| Crystal | Case | Theory | Remark | Result |
|---|---|---|---|---|
| Ge dangling bond back-bonded to two Ge and one O near the GeO2/Ge(001) interface | 0.9 Å into the Ge from interface 1, total charge 0, reaction: Ge-H → bare Ge + H on a nearby anion | HSE06 + transition-state theory with a kT/h prefactor | one path at one site in one model; not checked against measurements | log10 of the zero-point-corrected forward rate per second (at 125 °C) 3.4; log10 of the zero-point-corrected forward rate per second (at 400 °C) 7.5 |
| a regular Al-O bond near the interface of amorphous Al2O3 on amorphous InGa3Zn2O8 | 0.1 Å into the amorphous InGa3Zn2O8 from interface 1, total charge 0, reaction: among the atoms of Al-O + H2, a step that breaks In-O and H-H and forms In-H, Zn-O and O-H | r2SCAN + transition-state theory with a kT/h prefactor | one path at one site in one model; a more direct path may be much lower; not checked against measurements | log10 of the zero-point-corrected forward rate per second (at 125 °C) 2.2; log10 of the zero-point-corrected forward rate per second (at 400 °C) 6.8 |
| near-interface oxygen vacancy in a-SiO2/a-InGaZnO4 | 5.5 Å into the amorphous SiO2 from interface 1, total charge +1, reaction: among the atoms of Si-H-Si, a step that breaks O-Si and Si-H and forms In-O, O-H and Si-Si | HISS + transition-state theory with a kT/h prefactor | one path at one site in one model; a more direct path may be much lower; not checked against measurements | log10 of the zero-point-corrected forward rate per second (at 125 °C) -57.7; log10 of the zero-point-corrected forward rate per second (at 400 °C) -28.6; log10 of the zero-point-corrected reverse rate per second (at 125 °C) -34.3; log10 of the zero-point-corrected reverse rate per second (at 400 °C) -14.8 |
| C dangling bond (backed by three Si, a C adatom on the hollow site) near the interface of SiO2 on the polar faces of 4H-SiC (model 4) | 0.5 Å into the amorphous SiO2 from interface 1, the Si face, (0001), of 4H-SiC against SiO2, total charge 0, reaction: C• + H2 → C-H + H | r2SCAN+rVV10 + transition-state theory with a kT/h prefactor | one path at one site in one model; the released atom ends up bonded, not free; the same calculation in HSE06 missed its lab check | log10 of the zero-point-corrected forward rate per second (at 125 °C) 8.3; log10 of the zero-point-corrected forward rate per second (at 400 °C) 10.4; log10 of the zero-point-corrected reverse rate per second (at 125 °C) -17.4; log10 of the zero-point-corrected reverse rate per second (at 400 °C) -4.8 |
| normal Ga-O bond near the interface of a-HfO2 on a-InGa3Zn2O8 | 2.2 Å into the amorphous InGa3Zn2O8 from interface 1, total charge 0, reaction: Ga-O + NH3 → Ga-NH2 + H-O | r2SCAN + transition-state theory with a kT/h prefactor | one path at one site in one model; more than one step, with one saddle converged; not checked against measurements | log10 of the zero-point-corrected forward rate per second (at 125 °C) -0.1; log10 of the zero-point-corrected forward rate per second (at 400 °C) 5.5 |
| Si• with Ge, O and Si back bonds near the interface of HfO2/SiO2 on Si0.75Ge0.25(001) coherently strained to Si | 0.6 Å into the Si0.75Ge0.25 from interface 1, the upper (001) face of Si0.75Ge0.25 against SiO2, total charge 0, reaction: Si-F + H2O → Si-OH + HF | r2SCAN + transition-state theory with a kT/h prefactor | one path at one site in one model; more than one step, with one saddle converged; not checked against measurements | log10 of the zero-point-corrected forward rate per second (at 125 °C) -27.8; log10 of the zero-point-corrected forward rate per second (at 400 °C) -10.9; log10 of the zero-point-corrected reverse rate per second (at 125 °C) -4.3; log10 of the zero-point-corrected reverse rate per second (at 400 °C) 3.0 |
| trivalent silicon defect bonded to three Si atoms near the interface of HfO2/SiO2 on Si(001) | 0.6 Å into the Si from interface 4, the lower (001) face of Si against SiO2, total charge 0, reaction: Si• + H2 → Si-H + H | HISS + transition-state theory with a kT/h prefactor | one path at one site in one model; the released atom ends up bonded, not free; an end point may not be fully relaxed; more than one step, with one saddle converged; the same calculation in HSE06 missed its lab check | log10 of the zero-point-corrected forward rate per second (at 125 °C) 1.2; log10 of the zero-point-corrected forward rate per second (at 400 °C) 6.2 |
| non-defective In–O bond near the a-Al2O3/In2O3(001) (bixbyite) interface | 0.6 Å into the bixbyite In2O3 from interface 2, total charge 0, reaction: In-O + H2 → In-H + H-O | HSE06 + transition-state theory with a kT/h prefactor | one path at one site in one model; not checked against measurements | log10 of the zero-point-corrected forward rate per second (at 125 °C) -3.3; log10 of the zero-point-corrected forward rate per second (at 400 °C) 3.6 |
| a regular In-O bond near the interface of amorphous HfO2 on amorphous In2O3 | 0.5 Å into the amorphous In2O3 from interface 1, total charge 0, reaction: among the atoms of In-O + H2, a step that breaks In-O, In-O, In-O, In-O, In-O, In-O and H-H and forms In-O, In-O, In-O, In-H, In-H, In-O, In-O, In-O and O-H | RPBE + transition-state theory with a kT/h prefactor | one path at one site in one model; a more direct path may be much lower; not checked against measurements | log10 of the zero-point-corrected forward rate per second (at 125 °C) 2.0; log10 of the zero-point-corrected forward rate per second (at 400 °C) 6.7; log10 of the zero-point-corrected reverse rate per second (at 125 °C) -1.4; log10 of the zero-point-corrected reverse rate per second (at 400 °C) 4.7 |
| interface between SiO2 and Si(001) in model 2 | Si dangling bond (backed by three Si, a centre of the Pb family) near the interface, 1.2 Å into the Si from interface 2, total charge 0, reaction: Si• + H2 → Si-H + H | LC-ωPBE + transition-state theory with a kT/h prefactor | one path at one site in one model; the released atom ends up bonded, not free; the same calculation in HSE06 missed its lab check | log10 of the zero-point-corrected forward rate per second (at 125 °C) 4.2; log10 of the zero-point-corrected forward rate per second (at 400 °C) 8.0; log10 of the zero-point-corrected reverse rate per second (at 125 °C) 3.1; log10 of the zero-point-corrected reverse rate per second (at 400 °C) 7.4 |
| As dangling bond with one As, one Ga and one In back-bond near the Al2O3/As-terminated In0.5Ga0.5As(001) interface | 1.3 Å into the In0.5Ga0.5As from interface 1, the upper As-terminated (001) face of In0.5Ga0.5As against Al2O3, total charge 0, reaction: As-H + H2O → As-OH + H2 | r2SCAN + transition-state theory with a kT/h prefactor | one path at one site in one model; an end point may not be fully relaxed; more than one step, with one saddle converged; not checked against measurements | log10 of the zero-point-corrected forward rate per second (at 125 °C) -5.3; log10 of the zero-point-corrected forward rate per second (at 400 °C) 2.4 |
| near-interface oxygen vacancy in a-Al2O3/a-In3GaZn2O8 | 1.7 Å into the amorphous In3GaZn2O8 from interface 2, total charge 0, reaction: the O vacancy + H2 → 2 H on its cations | r2SCAN + transition-state theory with a kT/h prefactor | one path at one site in one model; an end point may not be fully relaxed; not checked against measurements | log10 of the zero-point-corrected forward rate per second (at 125 °C) 0.2; log10 of the zero-point-corrected forward rate per second (at 400 °C) 5.6; log10 of the zero-point-corrected reverse rate per second (at 125 °C) -0.2; log10 of the zero-point-corrected reverse rate per second (at 400 °C) 5.4 |
| near-interface Si dangling bond with three O back-bonds at SiO2/Si-strained Si0.75Ge0.25(001) | 3.6 Å into the amorphous SiO2 from interface 2, total charge 0, reaction: Si• + HCl → Si-Cl + H | HISS + transition-state theory with a kT/h prefactor | one path at one site in one model; the released atom ends up bonded, not free; an end point may not be fully relaxed; not checked against measurements | log10 of the zero-point-corrected forward rate per second (at 125 °C) 6.6; log10 of the zero-point-corrected forward rate per second (at 400 °C) 9.4; log10 of the zero-point-corrected reverse rate per second (at 125 °C) -9.6; log10 of the zero-point-corrected reverse rate per second (at 400 °C) -0.2 |
| near-interface N dangling bond back-bonded to two Si for Si3N4 on polar GaN faces | 1.8 Å into the amorphous Si3N4 from interface 2, the N face, (000-1), of GaN against Si3N4, total charge +1, reaction: among the atoms of N-H + H on an anion, a step that breaks N-H, N-Si and N-H and forms N-H, N-Si and N-H | r2SCAN + transition-state theory with a kT/h prefactor | one path at one site in one model; a more direct path may be much lower; more than one step, with one saddle converged; not checked against measurements | log10 of the zero-point-corrected forward rate per second (at 125 °C) -5.9; log10 of the zero-point-corrected forward rate per second (at 400 °C) 2.0; log10 of the zero-point-corrected reverse rate per second (at 125 °C) -18.4; log10 of the zero-point-corrected reverse rate per second (at 400 °C) -5.4 |
| a Si dangling bond (backed by three Si) near the interface of Al2O3 on Si(001) | 0.9 Å into the Si from interface 1, the upper (001) face of Si against Al2O3, total charge 0, reaction: Si-H + H′2 → Si-H′ + HH′ | r2SCAN + transition-state theory with a kT/h prefactor | one path at one site in one model; more than one step, with one saddle converged; the same calculation in HSE06 missed its lab check | log10 of the zero-point-corrected forward rate per second (at 125 °C) -6.9; log10 of the zero-point-corrected forward rate per second (at 400 °C) 1.4; log10 of the zero-point-corrected reverse rate per second (at 125 °C) -7.0; log10 of the zero-point-corrected reverse rate per second (at 400 °C) 1.4 |
| a regular Hf-O bond near the interface of amorphous HfO2 on amorphous SiO2 | 2.1 Å into the amorphous HfO2 from interface 1, total charge 0, reaction: among the atoms of Hf-O + H2O, a step that breaks Hf-O, Hf-O, Hf-O and O-H and forms Hf-O, Hf-O, Hf-O, Hf-O, Hf-O and O-H | RPBE + transition-state theory with a kT/h prefactor | one path at one site in one model; a more direct path may be much lower; not checked against measurements | log10 of the zero-point-corrected forward rate per second (at 125 °C) -10.5; log10 of the zero-point-corrected forward rate per second (at 400 °C) -0.7; log10 of the zero-point-corrected reverse rate per second (at 125 °C) 9.5; log10 of the zero-point-corrected reverse rate per second (at 400 °C) 11.1 |
| near-interface oxygen vacancy in a-HfO2/a-InGaZnO4 | 1.5 Å into the amorphous HfO2 from interface 2, total charge 0, reaction: the O vacancy + H2 → 2 H on its cations | RPBE + transition-state theory with a kT/h prefactor | one path at one site in one model; the reactants have a lower arrangement; not checked against measurements | log10 of the zero-point-corrected forward rate per second (at 125 °C) 8.3; log10 of the zero-point-corrected forward rate per second (at 400 °C) 10.4 |
| an O vacancy near the interface of amorphous ZrO2 on amorphous Al2O3 | 0.1 Å into the amorphous Al2O3 from interface 1, total charge +1, reaction: H in the O vacancy → the vacancy + H on a nearby anion | r2SCAN + transition-state theory with a kT/h prefactor | one path at one site in one model; not checked against measurements | log10 of the zero-point-corrected forward rate per second (at 125 °C) -14.8; log10 of the zero-point-corrected forward rate per second (at 400 °C) -3.3 |
| near-interface V_O, amorphous HfO2 on 1L MoS2 | 6.1 Å into the amorphous HfO2 from interface 1, total charge +1, reaction: H in the O vacancy → the vacancy + H on a nearby anion | HISS + transition-state theory with a kT/h prefactor | one path at one site in one model; not checked against measurements | log10 of the zero-point-corrected forward rate per second (at 125 °C) -25.1; log10 of the zero-point-corrected forward rate per second (at 400 °C) -9.3; log10 of the zero-point-corrected reverse rate per second (at 125 °C) 10.0; log10 of the zero-point-corrected reverse rate per second (at 400 °C) 11.4 |
| N dangling bond bonded to two Si, close to the interface of Si3N4 on (001) Si | 0.5 Å into the amorphous Si3N4 from interface 2, total charge 0, reaction: N• + H2 → N-H + H | HISS + transition-state theory with a kT/h prefactor | one path at one site in one model; the released atom ends up bonded, not free; a carrier stays in the bands, so the reacting atoms have another charge; not checked against measurements | log10 of the zero-point-corrected forward rate per second (at 125 °C) 10.2; log10 of the zero-point-corrected forward rate per second (at 400 °C) 11.6; log10 of the zero-point-corrected reverse rate per second (at 125 °C) -8.6; log10 of the zero-point-corrected reverse rate per second (at 400 °C) 0.4 |
| Si4O5N2/Si(001) | Si dangling bond (backed by three Si, a model of the Pb1 centre) near the interface, 1.0 Å into the Si from interface 2, total charge -1, reaction: Si-H + H in a bond of the channel → bare Si + H2 | HSE06 + transition-state theory with a kT/h prefactor | one path at one site in one model; the bonds that change differ from those named; this method missed its lab check | log10 of the zero-point-corrected forward rate per second (at 125 °C) -3.4; log10 of the zero-point-corrected forward rate per second (at 400 °C) 3.5; log10 of the zero-point-corrected reverse rate per second (at 125 °C) 7.4; log10 of the zero-point-corrected reverse rate per second (at 400 °C) 9.9 |
| a Si dangling bond (backed by two N and one O) near the interface of Si2N2O on Si(001) | 3.5 Å into the amorphous Si2N2O from interface 1, total charge 0, reaction: Si• + H2O → Si-OH + H | LC-ωPBE + transition-state theory with a kT/h prefactor | one path at one site in one model; the released atom ends up bonded, not free; not checked against measurements | log10 of the zero-point-corrected forward rate per second (at 125 °C) 0.0; log10 of the zero-point-corrected forward rate per second (at 400 °C) 5.5; log10 of the zero-point-corrected reverse rate per second (at 125 °C) -2.5; log10 of the zero-point-corrected reverse rate per second (at 400 °C) 4.0 |
| oxygen vacancy near the interface between amorphous Al2O3 and ZnO(11-20) | 0.5 Å into the ZnO from interface 1, total charge 0, reaction: the O vacancy + H2 → 2 H on its cations | HSE06 + transition-state theory with a kT/h prefactor | one path at one site in one model; the H2 is bound to the site; not checked against measurements | log10 of the zero-point-corrected forward rate per second (at 125 °C) 5.1; log10 of the zero-point-corrected forward rate per second (at 400 °C) 8.5; log10 of the zero-point-corrected reverse rate per second (at 125 °C) -4.4; log10 of the zero-point-corrected reverse rate per second (at 400 °C) 2.9 |
| an O vacancy near the interface of amorphous La2O3 on amorphous SiO2 | 1.8 Å into the amorphous La2O3 from interface 1, total charge 0, reaction: the O vacancy + H2 → 2 H on its cations | HSE06 + transition-state theory with a kT/h prefactor | one path at one site in one model; a lower spin state wasn't relaxed; not checked against measurements | log10 of the zero-point-corrected forward rate per second (at 125 °C) 10.0; log10 of the zero-point-corrected forward rate per second (at 400 °C) 11.4 |
| N dangling bond with three Ga back bonds close to the interface of Al2SiO5 on (0001) GaN | 1.0 Å into the GaN from interface 2, the N face, (000-1), of GaN against Al2SiO5, total charge 0, reaction: N• + H2 → N-H + H | r2SCAN + transition-state theory with a kT/h prefactor | one path at one site in one model; not checked against measurements | log10 of the zero-point-corrected forward rate per second (at 125 °C) 10.8; log10 of the zero-point-corrected forward rate per second (at 400 °C) 11.9; log10 of the zero-point-corrected reverse rate per second (at 125 °C) 6.3; log10 of the zero-point-corrected reverse rate per second (at 400 °C) 9.2 |
| Ge dangling bond backed by two Si and one Ge near the interface of SiO2 on relaxed Si0.5Ge0.5(001) | 0.5 Å into the Si0.5Ge0.5 from interface 2, total charge 0, reaction: Ge• + H2 → Ge-H + H | HISS + transition-state theory with a kT/h prefactor | one path at one site in one model; the released atom ends up bonded, not free; the same calculation in HSE06 missed its lab check | log10 of the zero-point-corrected forward rate per second (at 125 °C) -3.8; log10 of the zero-point-corrected forward rate per second (at 400 °C) 3.3 |
| an N dangling bond (backed by two Al and one Ga) near the interface of Si3N4 on the polar faces of Al0.25Ga0.75N | 0.8 Å into the Al0.25Ga0.75N from interface 2, the N face, (000-1), of Al0.25Ga0.75N against Si3N4, total charge 0, reaction: N-H + H′2 → N-H′ + HH′ | HSE06 + transition-state theory with a kT/h prefactor | one path at one site in one model; an end point may not be fully relaxed; more than one step, with one saddle converged; not checked against measurements | log10 of the zero-point-corrected forward rate per second (at 125 °C) 3.1; log10 of the zero-point-corrected forward rate per second (at 400 °C) 7.3 |
| normal Ga-O bond near the interface of a-Al2O3 on a-InGaZn4O7 | 0.3 Å into the amorphous InGaZn4O7 from interface 1, total charge 0, reaction: Ga-O + H2 → Ga-H + H-O | RPBE + transition-state theory with a kT/h prefactor | one path at one site in one model; an end point may not be fully relaxed; not checked against measurements | log10 of the zero-point-corrected forward rate per second (at 125 °C) 3.0; log10 of the zero-point-corrected forward rate per second (at 400 °C) 7.3 |